Simulation summary

formula	case	functional	remark	result
atomic H on the Co/Si-terminated CoSi2(110) surface	1.2 H atoms/nm², most stable site	rev-vdW-DF2	-	vibrational frequency of H in the fixed host (lowest of three modes) 467 cm⁻¹; vibrational frequency of H in the fixed host (middle of three modes) 1068 cm⁻¹; vibrational frequency of H in the fixed host (highest of three modes) 1393 cm⁻¹
atomic H on the Al-terminated γ-TiAl(110) surface	indices of the four-atom cell, 1.5 H atoms/nm², most stable site	rev-vdW-DF2	-	vibrational frequency of H in the fixed host (lowest of three modes) 638 cm⁻¹; vibrational frequency of H in the fixed host (middle of three modes) 997 cm⁻¹; vibrational frequency of H in the fixed host (highest of three modes) 1227 cm⁻¹
the transition state for diffusion of H into the ferromagnetic Ni(111) surface	2.1 H atoms/nm², between its most stable site up to 2.15 Å deep and that 2.15 to 4.3 Å deep	rev-vdW-DF2	-	vibrational frequency of H in the fixed host (lower of two modes across the path) 1674 cm⁻¹; vibrational frequency of H in the fixed host (higher of two modes across the path) 1677 cm⁻¹
atomic hydrogen incorporated interstitially just below the (0001)-oriented Ru surface	H coverage 10.5 atoms/nm² (6 per cell), most weakly bound atom at its most stable subsurface site within 2.15 Å of the surface, the rest staying adsorbed	rev-vdW-DF2	-	vibrational frequency of H in the fixed host (lowest of three modes) 739 cm⁻¹; vibrational frequency of H in the fixed host (middle of three modes) 1012 cm⁻¹; vibrational frequency of H in the fixed host (highest of three modes) 1070 cm⁻¹
atomic H on the Ir(111) surface	the most weakly bound atom of an adsorbed layer of 10.3 H atoms/nm² (6 per cell), with the others left on the surface, most stable site	rev-vdW-DF2	-	vibrational frequency of H in the fixed host (lowest of three modes) 409 cm⁻¹; vibrational frequency of H in the fixed host (middle of three modes) 526 cm⁻¹; vibrational frequency of H in the fixed host (highest of three modes) 2130 cm⁻¹
one hydrogen atom introduced into the amorphous TiSi structure	single supercell, lowest-energy position, d(Ti) = 1.86, 1.89, 1.92, 1.93 Å	r²SCAN	a learned potential made the glass	vibrational frequency of H in the fixed host (lowest of three modes) 1109 cm⁻¹; vibrational frequency of H in the fixed host (middle of three modes) 1232 cm⁻¹; vibrational frequency of H in the fixed host (highest of three modes) 1343 cm⁻¹
one hydrogen atom introduced into the amorphous Ta4N5 structure	most stable position in a single cell, tantalum neighbors at 2.01, 2.24 and 2.31 Å	r²SCAN	a learned potential made the glass	vibrational frequency of H in the fixed host (lowest of three modes) 730 cm⁻¹; vibrational frequency of H in the fixed host (middle of three modes) 903 cm⁻¹; vibrational frequency of H in the fixed host (highest of three modes) 1175 cm⁻¹
atomic H on the stepped Mo(321) surface	the most weakly bound atom of an adsorbed layer of 14.4 H atoms/nm² (8 per cell), with the others left on the surface, most stable site	rev-vdW-DF2	-	vibrational frequency of H in the fixed host (lowest of three modes) 570 cm⁻¹; vibrational frequency of H in the fixed host (middle of three modes) 875 cm⁻¹; vibrational frequency of H in the fixed host (highest of three modes) 1270 cm⁻¹
an extra H atom in amorphous Ti42Si8N50	in one cell, at the highest saddle of the easiest endless path, with nearby atoms Ti 1.84, Ti 2.00, Ti 2.14 Å away	r²SCAN	a learned potential made the glass; no mode is imaginary here, as the unstable one also moves the host	vibrational frequency of H in the fixed host (lowest of three modes) 473 cm⁻¹; vibrational frequency of H in the fixed host (middle of three modes) 1058 cm⁻¹; vibrational frequency of H in the fixed host (highest of three modes) 1479 cm⁻¹
the transition state for diffusion of H into the Rh(110) surface	1.6 H atoms/nm², between its most stable site up to 2.15 Å deep and that 2.15 to 4.3 Å deep	rev-vdW-DF2	-	vibrational frequency of H in the fixed host (lower of two modes across the path) 1571 cm⁻¹; vibrational frequency of H in the fixed host (higher of two modes across the path) 1596 cm⁻¹
atomic H on the Ni-terminated δ-Ni2Si(100) surface	axes b < a < c, 1.9 H atoms/nm², most stable site	rev-vdW-DF2	-	vibrational frequency of H in the fixed host (lowest of three modes) 288 cm⁻¹; vibrational frequency of H in the fixed host (middle of three modes) 1049 cm⁻¹; vibrational frequency of H in the fixed host (highest of three modes) 1288 cm⁻¹
interstitial H in the subsurface of Al/Rh-terminated RhAl(110)	1.3 hydrogen atoms per nm², in the most stable of the sites lying 2.15 to 4.3 Å under the surface	rev-vdW-DF2	-	vibrational frequency of H in the fixed host (lowest of three modes) 643 cm⁻¹; vibrational frequency of H in the fixed host (middle of three modes) 756 cm⁻¹; vibrational frequency of H in the fixed host (highest of three modes) 1975 cm⁻¹
subsurface interstitial H under the Cu(111) surface	2.0 H atoms/nm², most stable site 2.15 to 4.3 Å deep	rev-vdW-DF2	-	vibrational frequency of H in the fixed host (lowest of three modes) 672 cm⁻¹; vibrational frequency of H in the fixed host (middle of three modes) 680 cm⁻¹; vibrational frequency of H in the fixed host (highest of three modes) 698 cm⁻¹
subsurface interstitial H under the Ru/Si-terminated CsCl-type RuSi(110) surface	H coverage 9.6 atoms/nm² (7 per cell), most weakly bound atom at its most stable site 2.15–4.3 Å below the surface, the rest staying adsorbed	rev-vdW-DF2	-	vibrational frequency of H in the fixed host (lowest of three modes) 585 cm⁻¹; vibrational frequency of H in the fixed host (middle of three modes) 1153 cm⁻¹; vibrational frequency of H in the fixed host (highest of three modes) 1653 cm⁻¹
TS geometry for migration of atomic hydrogen into the IrSi(011) surface terminated by Si	axes b < a < c, 1.3 H atoms/nm², between its most stable site up to 2.15 Å deep and that 2.15 to 4.3 Å deep	rev-vdW-DF2	a whole plane shifted sideways, so it may depend on the slab's size	vibrational frequency of H in the fixed host (lower of two modes across the path) 869 cm⁻¹; vibrational frequency of H in the fixed host (higher of two modes across the path) 1812 cm⁻¹